compound; space group; system; theory; remark; result
WMoS4; Pmmn; sheet, 2 layers; PBE+D3(BJ); -; cleavage energy 0.56 J/m^2
Al5Cu(001); P2/m, monoclinic; 13.3 Å film; DFT-LDA; -; "mean nearest-neighbor separation 2.644 Å; distance between the top and bottom atomic planes of the slab 11.70 Å; minimum nearest-neighbour distance 2.569 Å"
Sr2HfTiO6; I4/m; -; DFT (PBEsol); -; "a-axis lattice constant 5.610 Å; c lattice constant 8.067 Å"
MoSeTe; Pm, monoclinic; 2D sheet, 1 layer; PBE+D3(BJ); doubtful; conduction band minimum below the vacuum level 4.74 eV
ordered Al0.75In0.25N; Pm-3m, cubic; -; PBE+D3; -; mean atomic volume 9.8 Å³/atom
Cd5ZnSe6; R3; neutral Cd vacancy (site 3 of 3), 24-atom cell; AM05; doubtful: the moment doesn't fit the electron count, so bands are partly filled on this k-mesh; "computed width of the largest electronic gap close to EF 0.664 eV; computed HOMO-LUMO gap 0.000 eV"
Al3Cu2; P-3m1, trigonal; -; PW91; -; N(E) within ~0.2 eV of EF 0.256 states/eV per atom
PtNi(11-20); R-3m, rhombohedral; 5.3 Å film; DFT-LDA; -; "mean nearest-neighbor separation 2.468 Å; distance between the top and bottom atomic planes of the slab 3.937 Å; minimum nearest-neighbour distance 2.434 Å"
TaTiC2(110); P4/mmm, tetragonal; 13.3 Å film; DFT-LDA; -; N(E) within ~0.2 eV of EF 0.314 states/eV per atom
SiGe3; P-4m2; -; Tersoff (force field); -; "G_Hill 57.42 GPa; E_VRH 139.3 GPa; ΔE_mix vs. Fd-3m Si and Fd-3m Ge 6.123 meV atom⁻¹; polycrystalline Poisson's ratio ν (Hill average) 0.213; longitudinal sound velocity vl (polycrystalline) 5.816 km/s; transverse wave speed cT in a polycrystalline solid 3.512 km/s"
TiGeO4; Cmmm, orthorhombic; substitutional N on the O site (next to 2 Ge and 1 Ti), 6.25% N; r2SCAN meta-GGA; doubtful; max. atomic spin moment ms 0.619 Bohr magnetons
MgSiO3(11-20); R3c, rhombohedral; 9.7 Å film; PBE+D3(BJ); -; conduction band minimum below the vacuum level 2.72 eV
ordered In0.5Ga0.5Se0.75Te0.25; P3m1, trigonal; substitutional Mn on the In site (site 1 of 2), 1 in 8; PBE+D3(BJ); -; max. atomic spin moment ms 3.785 Bohr magnetons
SnGa4Ba; P3m1, trigonal; -; DFT (PBEsol); doubtful; BaSn5–BaGa5 mixing energy (P6/mmm endmembers as reference) 15.16 meV atom⁻¹
CaNi2P2; I4/mmm; (100) surface, 5.8 Å film; DFT (PBE); -; work function 3.94 eV
Sc2GaAlN4; Cm; -; r2SCAN meta-GGA; -; incompressibility 218 GPa
calcite-type GaBO3; -; neutral Ga vacancy, 40-atom cell; DFT (PBE); -; "average nearest-neighbor outward relaxation at the defect site 0.141 Å; largest displacement of a host atom 0.157 Å"
Ga6AsN5; P31m, trigonal; substitutional Si on the Ga site (site 2 of 3), 1 in 18; DFT (PBE); -; ΔE_sub 0.09 eV
β-quartz GeO2; -; -; DFT (PBE); doubtful; orientationally averaged effective hole mass (harmonic average) 3.574 mₑ
PbCa2BaO; P4/mmm, tetragonal; neutral Pb vacancy, 30-atom cell; DFT (PBE); -; "average nearest-neighbor outward relaxation at the defect site 0.007 Å; largest displacement of a host atom 0.414 Å"
tetrataenite (FeNi); -; (110) slab, 14.0 Å film; DFT (PBEsol); -; work function 4.71 eV
ordered W0.5Mo0.5Si2; Fddd, orthorhombic; substitutional Cr on the Mo site, 1 in 4; vdW-DF-cx; doubtful: it includes the strain energy of another functional's geometry; ΔE_sub 0.65 eV
ordered Hf0.75Zr0.25O2; Pmm2, orthorhombic; neutral Hf vacancy (site 1 of 2), 24-atom cell; DFT (PBEsol); -; "total spin magnetic moment of the cell 4 Bohr magnetons; max. atomic spin moment ms 0.687 Bohr magnetons"
Mo2Nb(0001); P-3m1, trigonal; 11.2 Å film; DFT (PBE); -; N(E) within ~0.2 eV of EF 0.906 states/eV per atom